* a 3-layer stack of H-MoTe2 in AbA BcB CaC stacking, sites lettered from the bottom, anions in capitals, doped by two symmetric gates, carriers at 300 K, atoms held fixed: r2SCAN+rVV10 (remark: not checked against measurements) share of the doped holes in layer 1 from the bottom at p_2D = 3×10¹³ cm⁻² 0.26, share of the doped holes in layer 2 from the bottom at p_2D = 3×10¹³ cm⁻² 0.30, share of the doped holes in layer 3 from the bottom at p_2D = 3×10¹³ cm⁻² 0.45, share of the doped holes in layer 1 from the bottom at p_2D = 1×10¹³ cm⁻² 0.14, share of the doped holes in layer 2 from the bottom at p_2D = 1×10¹³ cm⁻² 0.39, share of the doped holes in layer 3 from the bottom at p_2D = 1×10¹³ cm⁻² 0.48
* amorphous HfO2 on amorphous Al2O3, O atom (bonded to 3 Al at 1.79 to 2.19 Å and 1 Hf at 2.34 Å; 2.4 Å from the defect's centre; 1.5 Å into the amorphous Al2O3 from the interface) at an O vacancy (charge +2; 0.3 Å into the amorphous Al2O3 from the interface) in a stack: PBEsol ΔSCF on HSE06 geometries (remark: atoms' shifts narrowly missed their lab check; one small model of the interface; includes a wider rearrangement of the stack; atoms move off their sites; the defect has rebonded away from its first site) O 1s core-level shift relative to the same atom in the defect-free structure 0.59 eV, initial-state O 1s binding energy shift relative to the same atom in the defect-free structure 0.81 eV, contribution of final-state screening to the oxygen 1s XPS shift compared with the same atom without the defect -0.22 eV
* gas-phase addition of SiH4 to MoOCl4 to form MoH(SiH3O)Cl4: PBE0-D3(BJ)//ωB97X-D3(BJ) (remark: not checked against measurements; a species has a lower, rearranged form) enthalpy of reaction at 298 K 0.6 kJ/mol
* monoclinic Ga2O3, Mg substitutional on Ga (Mg_Ga), on the 4i site with 6 O neighbours at a mean 2.00 Å: DD-RSH-CAM (remark: a lower state may be missing; this method missed its lab check on levels) PL FWHM (300 K, electron capture, initial charge 0) 0.76 eV